Calculations on the PbFCl-type LaSF (101)/cubic SrTiO3 (100) interface, coincidence cell 2 with r2SCAN+rVV10 yield an interface separation energy of 0.996 J/m2, a shortest interfacial contact distance of 2.19 angstrom and an interfacial dipole of 0.395 eV.
Calculations on P4/mbm V3B2(201) on Fm-3m Ag(110) with r2SCAN+rVV10 yield an interface separation energy of 2.62 J/m2, a shortest interfacial contact distance of 2.24 angstrom and a contact potential difference (CPD) of 0.367 eV.
With r2SCAN+rVV10, we obtain for the hexagonal BN (0001)/layered LiNbO2 (0001) interface an interface separation energy of 0.404 J/m2, a shortest interfacial contact distance of 2.38 angstrom and an interfacial dipole of -0.217 eV.
Calculations on the monoclinic HfTe3 (001)/tetragonal LaCuOS (102) interface with r2SCAN+rVV10 (remark: this method failed a lab check: work of separation) yield an interface separation energy of 0.590 J/m2.
With r2SCAN+rVV10, we obtain for the B2 VTc (110)/monoclinic ScTaO4 (010) interface, coincidence cell 3 (remark: this method failed a lab check: work of separation) an interface separation energy of 1.73 J/m2.
With r2SCAN+rVV10, we obtain for the tetragonal Ag2BaGeS4 (001)/zinc-blende BeTe (110) interface, coincidence cell 3 an interface separation energy of 0.287 J/m2, a shortest interfacial contact distance of 2.14 angstrom and an interfacial dipole of -0.178 eV.
With r2SCAN+rVV10, we obtain for the tetragonal ZnGa2Se4 (100)/tetragonal ZnP2 (001) interface an interface separation energy of 0.373 J/m2, a shortest interfacial contact distance of 2.35 angstrom and an interfacial dipole of 0.583 eV.
With r2SCAN+rVV10, we obtain for the cubic SnF3 (100)/cubic TbNiSb (100) interface an interface separation energy of 1.03 J/m2, a shortest interfacial contact distance of 2.26 angstrom and an interfacial dipole of 0.987 eV.
With r2SCAN+rVV10, we obtain for the tetragonal AgAlS2 (101)/fluorite CaF2 (111) interface an interface separation energy of 0.784 J/m2, a shortest interfacial contact distance of 1.72 angstrom and an interfacial dipole of 1.83 eV.
With r2SCAN+rVV10, we obtain for the cubic TmAu (111)/rhombohedral Al2O3 (0001) interface (remark: this method failed a lab check: work of separation) an interface separation energy of 3.34 J/m2.
With r2SCAN+rVV10, we obtain for Fm-3m Na2Te(110) on P63/mmc Mg3BN3(10-10) an interface separation energy of 0.890 J/m2, a shortest interfacial contact distance of 2.42 angstrom and an interfacial dipole of 0.567 eV.
Calculations on the hexagonal Ti2AlC (0001)/cubic ScPtSb (110) interface with r2SCAN+rVV10 (remark: this method failed a lab check: work of separation) yield an interface separation energy of 3.25 J/m2.